A Ga atom (bonded to 4 O at 1.82 to 1.88 Å) in amorphous InGaZnO4 of low density (4.75 g/cm³) (defect-free, quenched sample 5) was studied in HSE06 on r²SCAN geometries (remark: such values missed their lab check; a learned potential made the glass), where its ⁷¹Ga QCC (C_Q) equals 15.4 MHz.